{"formula": "gas-phase dissociative electron attachment e⁻ + IrCp(chd) → Ir(chd) + Cp⁻", "case": "chd: 1,3-cyclohexadiene", "xc": "PBE0-D3(BJ)//ωB97X-D3(BJ)", "remark": "not checked against measurements", "thermochemical threshold E_th(0 K) [eV]": 3.72}
{"formula": "the gas-phase dissociative electron attachment e⁻ + C6HF5 → C6HF4 (SMILES Fc1[c]cc(F)c(F)c1F) + F⁻", "case": "parent molecule: pentafluorobenzene", "xc": "PBE0-D3(BJ)//ωB97X-D3(BJ)", "remark": "not checked against measurements", "thermochemical threshold E_th(0 K) [eV]": 2.01}
{"formula": "the gas-phase dissociative electron attachment e⁻ + ZnMeEt → ZnMe⁻ + C2H5", "xc": "ωB97M-V//ωB97X-D3(BJ)", "remark": "not checked against measurements", "thermochemical threshold E_th(0 K) [eV]": 2.08}
{"formula": "gas-phase dissociative electron attachment e⁻ + Ge(hmds) → Ge⁻ + hmds", "case": "hmds: bis(trimethylsilyl)amido", "xc": "PBE0-D3(BJ)//ωB97X-D3(BJ)", "remark": "not checked against measurements", "thermochemical threshold E_th(0 K) [eV]": 2.42}
{"formula": "gas-phase DEA reaction GaF2I + e⁻ → GaF2 + I⁻", "xc": "PBE0-D3(BJ)//ωB97X-D3(BJ)", "remark": "not checked against measurements", "thermochemical threshold E_th(0 K) [eV]": -0.05}
{"formula": "MnBr2⁺ formation from gas-phase MnBr3 (e⁻ + MnBr3 → MnBr2⁺ + Br + 2e⁻)", "xc": "r2SCAN-D4//ωB97X-D3(BJ)", "remark": "not checked against measurements", "thermochemical threshold E_th(0 K) [eV]": 11.80}
{"formula": "gas-phase W(C6H6)(CO)⁺ production via e⁻ + W(C6H6)(CO)2 → W(C6H6)(CO)⁺ + CO + 2e⁻", "xc": "ωB97M-V//ωB97X-D3(BJ)", "remark": "not checked against measurements; far from the other functionals", "thermochemical threshold E_th(0 K) [eV]": 8.59}
{"formula": "gas-phase dissociative electron attachment e⁻ + NiF(dmamp) → Ni(dmamp) + F⁻", "case": "dmamp: 1-dimethylamino-2-methyl-2-propoxo", "xc": "ωB97M-V//ωB97X-D3(BJ)", "remark": "not checked against measurements", "thermochemical threshold E_th(0 K) [eV]": 1.95}
{"formula": "gas-phase dissociative ionization e⁻ + nPrCHO → CH2CHO⁺ (rearranged) + C2H5 + 2 e⁻", "case": "parent molecule: butanal", "xc": "ωB97M-V//ωB97X-D3(BJ)", "thermochemical threshold E_th(0 K) [eV]": 12.50}
{"formula": "the gas-phase dissociative electron attachment e⁻ + SnH2(SiH3) → SnH2 + SiH3⁻", "xc": "ωB97M-V//ωB97X-D3(BJ)", "remark": "not checked against measurements", "thermochemical threshold E_th(0 K) [eV]": 0.30}
{"formula": "gas-phase dissociative electron attachment e⁻ + TeH(tBu) → Te(tBu)⁻ + H", "xc": "B2GP-PLYP-D3(BJ)//ωB97X-D3(BJ)", "remark": "not checked against measurements", "thermochemical threshold E_th(0 K) [eV]": 0.89}
{"formula": "gas-phase ion-pair formation e⁻ + Nb(NtBu)Br2 → NbBr2⁻ + NtBu⁺ (rearranged) + e⁻", "xc": "B2GP-PLYP-D3(BJ)//ωB97X-D3(BJ)", "remark": "not checked against measurements; a ground state's spin is unsure", "thermochemical threshold E_th(0 K) [eV]": 10.23}